Computed values

Calculations on InNbC2 [P63mc] (+1.2% biaxial strain in the (11-20) plane) with HSE06@PBE yield a calculated band gap of 1.20 eV.
With revPBE, we obtain for CoPt2NiSi4 [Pm] (-3% uniaxial strain along [001]) a density of states within about 0.2 eV of the Fermi level of 0.259 states/eV per atom.
With GGA-PBEsol, we obtain for PdPt₃Co₄ [Pmmm, orthorhombic] (at 8 GPa) a volume of 12.5 Å³/atom.
With r²SCAN, we obtain for MnSe [I-4m2, tetragonal] (-3.6% isotropic strain within the (110) plane) a largest spin moment on one atom of 4.299 μB.